First-principles data

With transition-state theory on RPBE//r²SCAN+rVV10, we obtain for the etch step (*Ge)2(*GeH)GeH + NF2(g) → (*Ge)2(*GeH)Ge• + NHF2(g) (NF2• taking H) on H-terminated Ge(100)-(2×1) (one H per dimer atom) (1.28 nm² cell) (remark: r2SCAN+rVV10 missed its lab check on barriers; semilocal DFT tends to lower or remove radicals' barriers) a log10 reaction rate (s⁻¹ per free site, from gas, 1 Torr, 25 °C) of -2.7, a log10 reaction rate (s⁻¹ per free site, from gas, 1 Torr, 250 °C) of -0.5 and a log10 reaction rate (s⁻¹ per free site, from gas, 1 Torr, 600 °C) of 1.0.
Calculations on the etch step (*Ge)(*Si)GeF2 + HF(g) → (*Ge)GeF3 + *SiH (HF breaking the Ge-Si back bond; once the site has reacted with 1 F2) on (100) surface of Si₀.₅Ge₀.₅ in the 2×1 reconstruction with one F at each end of every dimer (at the Ge that starts bonded to F at 1.72, F at 1.78, Si at 2.40 and Ge at 2.43 Å, whose 2.40 Å bond breaks, 1.22 nm² cell) with transition-state theory on rev-vdW-DF2//r²SCAN+rVV10 (remark: r2SCAN+rVV10 missed its lab check on barriers; one random arrangement of the alloy) yield a log10 reaction rate (s⁻¹ per free site, from gas, 1 Torr, 25 °C) of -19.5, a log10 reaction rate (s⁻¹ per free site, from gas, 1 Torr, 250 °C) of -10.0, a log10 reaction rate (s⁻¹ per free site, from gas, 1 Torr, 600 °C) of -4.8, a log10 of the forward rate constant (s⁻¹) at 25 °C, starting from the adsorbed reactant of -16.5, a log10 of the forward rate constant (s⁻¹) at 250 °C, starting from the adsorbed reactant of -4.0 and a log10 of the forward rate constant (s⁻¹) at 600 °C, starting from the adsorbed reactant of 2.7.
With transition-state theory on HSE06-D3(BJ)//r²SCAN+rVV10, we obtain for the etch step (*O)3SiF + H2O(g) → (*O)2SiF(OH) + *OH (H2O breaking the Si-O back bond; once the site has reacted with 1 HF) on bare α-quartz SiO₂(0001) closed by siloxane bridges (1.44 nm² cell) (remark: r2SCAN+rVV10 missed its lab check on barriers) a log10 reaction rate (s⁻¹ per free site, from gas, 1 Torr, 25 °C) of -16.3, a log10 reaction rate (s⁻¹ per free site, from gas, 1 Torr, 250 °C) of -8.4, a log10 reaction rate (s⁻¹ per free site, from gas, 1 Torr, 600 °C) of -4.1, a log10 of the forward rate constant (s⁻¹) at 25 °C, starting from the adsorbed reactant of -10.4 and a log10 of the forward rate constant (s⁻¹) at 250 °C, starting from the adsorbed reactant of -1.2.
Calculations on the reaction N-SiHCl2* + NH2 → N-SiHCl(NH2)* + Cl (ligand's substitution by a radical; following N-H* + SiHCl3 → N-SiHCl2* + HCl; the grafted Si is bonded to one NH of the surface) on (0001) surface of β-Si₃N₄ covered by 6.0 NH₂ and 6.0 NH per nm² (1.50 nm² cell) with transition-state theory on HSE06-D3(BJ)//r²SCAN+rVV10 with a CCSD(T) cluster correction (remark: not checked against measurements; a barrierless path may exist; a higher saddle may lie on the way; a lower path may exist; the products lie above the transition state) yield a base-10 logarithm of the per-site rate (s⁻¹, per free site) of barrier crossing from the gas at 1 Torr and 100 °C of -3.3, a base-10 logarithm of the per-site rate (s⁻¹, per free site) of barrier crossing from the gas at 1 Torr and 200 °C of -2.1, a base-10 logarithm of the per-site rate (s⁻¹, per free site) of barrier crossing from the gas at 1 Torr and 300 °C of -1.3 and a base-10 logarithm of the per-site rate (s⁻¹, per free site) of barrier crossing from the gas at 1 Torr and 400 °C of -0.7.
Calculations on the etch step (*Si)2(*SiF)SiF + CF2(g) → (*Si)(*SiF)SiF-CF2-*Si (CF2 inserting into the Si-Si back bond) on F-terminated Si(100)-(2×1) (one F per dimer atom) (1.18 nm² cell) with transition-state theory on rev-vdW-DF2//r²SCAN+rVV10 (remark: r2SCAN+rVV10 missed its lab check on barriers; a barrierless path may exist; a lower path may exist) yield a log10 reaction rate (s⁻¹ per free site, from gas, 1 Torr, 25 °C) of 0.7, a log10 reaction rate (s⁻¹ per free site, from gas, 1 Torr, 250 °C) of 0.7, a log10 reaction rate (s⁻¹ per free site, from gas, 1 Torr, 600 °C) of 0.9, a log10 of the forward rate constant (s⁻¹) at 25 °C, starting from the adsorbed reactant of 8.0 and a log10 of the forward rate constant (s⁻¹) at 250 °C, starting from the adsorbed reactant of 9.3.
Calculations on the reaction AsH3(g) + CH3* → AsH2* + CH4(g) (exchange with a surface group; the molecule's H atom bonds to the surface group's C atom, and the rest of the molecule stays on the surface) at a surface In atom on InP(111)A-2×2, otherwise clean (a neighbouring P bears H, 1.80 nm² cell) with transition-state theory on RPBE//r²SCAN+rVV10 (remark: not checked against measurements) yield a base-10 logarithm of the per-site rate (s⁻¹, per free site) of barrier crossing from the gas at 1 Torr and 400 °C of -5.4, a base-10 logarithm of the per-site rate (s⁻¹, per free site) of barrier crossing from the gas at 1 Torr and 550 °C of -4.0 and a base-10 logarithm of the per-site rate (s⁻¹, per free site) of barrier crossing from the gas at 1 Torr and 700 °C of -3.1.